First-principles data

Calculations on Fm-3m CaF2(110) on C2/m Al2O3(100) with r2SCAN+rVV10 yield an ideal work of separation of 0.995 J m⁻², a minimum interfacial distance of 1.86 Å and an interface dipole of -1.72 eV.
Calculations on rutile-type RuO2 (100) grown on hexagonal ZrNi3 (10-10), lattice match 3 with r2SCAN+rVV10 yield an ideal work of separation of 4.08 J m⁻², a minimum interfacial distance of 1.82 Å and a work function of RuO2 minus that of ZrNi3 of 1.84 eV.
With r2SCAN+rVV10, we obtain for hexagonal Ti (0001) grown on trigonal La2O2S (0001) (remark: this method failed a lab check: work of separation) an ideal work of separation of 2.32 J m⁻².
With r2SCAN+rVV10, we obtain for cubic BaSnO3 (100) grown on monoclinic Al2O3 (100) an ideal work of separation of 2.07 J m⁻², a minimum interfacial distance of 1.93 Å and an interface dipole of -0.751 eV.
Calculations on cubic ZnSe (110) grown on cubic CoAl2O4 (110) with r2SCAN+rVV10 yield an ideal work of separation of 1.07 J m⁻², a minimum interfacial distance of 1.95 Å and an interface dipole of 0.144 eV.
With r2SCAN+rVV10, we obtain for cubic HfO2 (110) grown on orthorhombic CsS (101), lattice match 2 an ideal work of separation of 1.06 J m⁻², a minimum interfacial distance of 2.80 Å and an interface dipole of 2.82 eV.
Calculations on face-centered cubic Ag (100) grown on orthorhombic CaSnO3 (010) with r2SCAN+rVV10 (remark: this method failed a lab check: work of separation) yield an ideal work of separation of 1.25 J m⁻².
Calculations on cubic ZnTe (110) grown on cubic LiI (100), lattice match 3 with r2SCAN+rVV10 yield an ideal work of separation of 0.259 J m⁻², a minimum interfacial distance of 2.80 Å and an interface dipole of 0.569 eV.
With r2SCAN+rVV10, we obtain for cubic LiI (110) grown on cubic TiNiSn (110) an ideal work of separation of 1.31 J m⁻², a minimum interfacial distance of 2.60 Å and an interface dipole of -1.20 eV.
Calculations on P-4m2 InGaSb2(001) [zincblende (100)] on Fd-3m Ge(100) with r2SCAN+rVV10 yield an ideal work of separation of 1.23 J m⁻², a minimum interfacial distance of 2.43 Å and an interface dipole of -0.215 eV.
Calculations on rhombohedral Sb (0001) grown on orthorhombic ZnSiN2 (010) with r2SCAN+rVV10 (remark: this method failed a lab check: work of separation) yield an ideal work of separation of 0.573 J m⁻².
Calculations on face-centered cubic Pt (100) grown on ReO3-type UO3 (100) with r2SCAN+rVV10 (remark: this method failed a lab check: work of separation) yield an ideal work of separation of 1.28 J m⁻².
Calculations on tetragonal Sn (100) grown on hexagonal AlN (10-10) with r2SCAN+rVV10 (remark: this method failed a lab check: work of separation) yield an ideal work of separation of 1.13 J m⁻².
Calculations on orthorhombic AlGaN2 (110) [wurtzite (10-10)] grown on zircon-type YVO4 (110), lattice match 2 with r2SCAN+rVV10 yield an ideal work of separation of 1.61 J m⁻², a minimum interfacial distance of 1.80 Å and an interface dipole of 0.354 eV.
Calculations on cubic RbI (100) grown on B1 KI (100) with r2SCAN+rVV10 yield an ideal work of separation of 0.316 J m⁻², a minimum interfacial distance of 3.54 Å and an interface dipole of -0.267 eV.
With r2SCAN+rVV10, we obtain for TiO2 (101) (I41/amd) grown on tetragonal CuGaS2 (110) an ideal work of separation of 0.943 J m⁻², a minimum interfacial distance of 1.89 Å and an interface dipole of -0.157 eV.
With r2SCAN+rVV10, we obtain for monoclinic TaON (111) grown on monoclinic ScTaO4 (11-1), lattice match 2 an ideal work of separation of 2.74 J m⁻², a minimum interfacial distance of 1.97 Å and an interface dipole of 0.104 eV.
Calculations on cubic SrF2 (111) grown on scheelite HfGeO4 (001) with r2SCAN+rVV10 yield an ideal work of separation of 0.760 J m⁻², a minimum interfacial distance of 2.11 Å and an interface dipole of -1.50 eV.
Calculations on cubic ZrC (100) grown on cubic ZnSe (110) with r2SCAN+rVV10 (remark: this method failed a lab check: work of separation) yield an ideal work of separation of 0.768 J m⁻².
Calculations on rhombohedral YOF (0001) grown on monoclinic Nb2O5 (001) with r2SCAN+rVV10 yield an ideal work of separation of 0.711 J m⁻², a minimum interfacial distance of 2.07 Å and an interface dipole of -1.11 eV.
With r2SCAN+rVV10, we obtain for tetragonal BiOCl (001) grown on tetragonal Ba3TiS5 (001) an ideal work of separation of 0.575 J m⁻², a minimum interfacial distance of 2.40 Å and an interface dipole of 2.34 eV.
With r2SCAN+rVV10, we obtain for cubic NaCl (100) grown on rhombohedral KErS2 (10-14) an ideal work of separation of 0.253 J m⁻², a minimum interfacial distance of 2.98 Å and an interface dipole of -0.451 eV.
Calculations on F-43m ZnS(110) on F-43m CdTe(110) with r2SCAN+rVV10 yield an ideal work of separation of 0.248 J m⁻², a minimum interfacial distance of 2.66 Å and an interface dipole of 0.335 eV.
Calculations on cubic ScSb (100) grown on hexagonal AlN (10-10) with r2SCAN+rVV10 (remark: this method failed a lab check: work of separation) yield an ideal work of separation of 1.45 J m⁻².